{"compound": "initially clean α-MoO3(010) after 1:2 replacement of oxygen by chlorine (1.5 O nm⁻² replaced)", "system": "1.29 nm² surface cell", "method": "r2SCAN+rVV10", "remark": "a rebuilt layer, which a real surface needn't reach; the slab may be too thin", "E_vac(modified) − E_vac(unmodified), each relative to the potential deep in the slab [eV]": -0.43}
{"compound": "4H-SiC(0001) (top Si atoms each bonded to one H) after replacing 9.2 H/nm² with Br", "system": "0.98 nm² surface cell", "method": "rev-vdW-DF2//r2SCAN+rVV10", "remark": "a rebuilt layer, which a real surface needn't reach; on the hexagonally stacked one of this polytype's two terraces; r2SCAN+rVV10 missed its lab check on level shifts", "E_vac(modified) − E_vac(unmodified), each relative to the potential deep in the slab [eV]": 0.24}
{"compound": "OH/H-terminated Ge(100)-(2×1), one OH and one H per dimer with the OH all on one side of the row, with 3.1 OH per nm² replaced by F", "system": "1.28 nm² surface cell", "method": "rev-vdW-DF2//r2SCAN+rVV10", "remark": "r2SCAN+rVV10 missed its lab check on level shifts", "E_vac(modified) − E_vac(unmodified), each relative to the potential deep in the slab [eV]": 0.98}
{"compound": "initially bare GaN(10-10), after adsorbing 4.1 HBr per nm²", "system": "0.99 nm² cell", "method": "r2SCAN+rVV10", "E_vac(modified) − E_vac(unmodified), each relative to the potential deep in the slab [eV]": 1.16}
{"compound": "initially bare rutile SnO2(110) surface at HF coverage of 4.7 nm⁻²", "system": "1.29 nm² surface cell", "method": "HSE06//r2SCAN+rVV10", "remark": "sensitive to the slab's thickness", "E_vac(modified) − E_vac(unmodified), each relative to the potential deep in the slab [eV]": 0.23}
{"compound": "I adsorbed on clean Si(100)-p(2×2) with tilted dimers, 8.5 atoms/nm²", "system": "1.18 nm² surface cell", "method": "HSE06//r2SCAN+rVV10", "remark": "a rebuilt layer, which a real surface needn't reach; r2SCAN+rVV10 missed its lab check on level shifts", "E_vac(modified) − E_vac(unmodified), each relative to the potential deep in the slab [eV]": 0.52}
{"compound": "diamond(100)-(2×1), with one H on each dimer atom, after replacing 4.0 H per nm² by F", "system": "1.01 nm² surface cell", "method": "r2SCAN+rVV10", "remark": "this method missed its lab check on level shifts", "E_vac(modified) − E_vac(unmodified), each relative to the potential deep in the slab [eV]": 1.21}
{"compound": "hydroxylated monoclinic ZrO2 (001) slab, 7.5 bridging OH per nm², 0.9 OH per nm² replaced by Br", "system": "1.07 nm² surface cell", "method": "rev-vdW-DF2//r2SCAN+rVV10", "E_vac(modified) − E_vac(unmodified), each relative to the potential deep in the slab [eV]": 0.37}
{"compound": "initially clean monoclinic WO3(001) with 3.7 O per nm² each replaced by 2 Br", "system": "1.08 nm² surface cell", "method": "rev-vdW-DF2//r2SCAN+rVV10", "E_vac(modified) − E_vac(unmodified), each relative to the potential deep in the slab [eV]": -0.10}
{"compound": "initially bare tetragonal SrTiO3(001), SrO-ended, after replacing 2.5 O per nm² by S", "system": "1.21 nm² surface cell", "method": "rev-vdW-DF2//r2SCAN+rVV10", "E_vac(modified) − E_vac(unmodified), each relative to the potential deep in the slab [eV]": 1.77}
{"compound": "hydroxylated bixbyite Y2O3(111) (3.1 bridging OH nm⁻²) after exchange of 0.5 OH nm⁻² for Br", "system": "1.94 nm² surface cell", "method": "rev-vdW-DF2//r2SCAN+rVV10", "E_vac(modified) − E_vac(unmodified), each relative to the potential deep in the slab [eV]": 0.38}
{"compound": "initially bare Si0.5Ge0.5(100), with buckled dimers (p(2×2)), after adsorbing 3.3 Cl per nm²", "system": "1.23 nm² cell", "method": "HSE06//r2SCAN+rVV10", "remark": "one random arrangement of the alloy; r2SCAN+rVV10 missed its lab check on level shifts", "E_vac(modified) − E_vac(unmodified), each relative to the potential deep in the slab [eV]": 0.67}